Calculated properties

freestanding (001)-oriented Hf0.5Zr0.5O2 thin film 12 cation layers thick, cut from the ferroelectric orthorhombic Pca2_1 phase, polar axis c, Hf and Zr in alternate planes, bare, faces named by its polarization as cut / one-shot HSE06 on r2SCAN+rVV10 orbitals and geometries (remark: not checked against measurements; the film left that phase as it relaxed, and what it became depends on the search; the k-mesh can miss a band edge) / ionisation energy of the positively polarised face: 8.19 eV / VBM depth below the vacuum level of the negative polar face: 8.19 eV / electron affinity of the positive polar surface: 2.91 eV / P− surface electron affinity: 2.91 eV / theoretical bandgap (counting any surface states): 5.28 eV
free-standing (-101) slab of monoclinic (P21/c) HfO2 with 8 cation layers, with 3 × (O replaced by NH) on each face per 35 Å² cell / one-shot HSE06 on r2SCAN+rVV10 orbitals and geometries (remark: this method missed its lab check; sensitive to the arrangement of H; the k-mesh can miss a band edge) / ionisation energy from the bulk band edge (mean of both faces): 6.17 eV